Calculated properties

When the sulfur-decorated oxygen vacancy close to the a-Al2O3/bixbyite-In2O3(001) interface (in bixbyite In2O3, 0.0 Å from interface 1) is calculated with HISS (remark: one site in one model; shallow levels aren't counted), the most stable charge state from the valence-band maximum to the conduction-band minimum of bixbyite In2O3 is 0.00 e.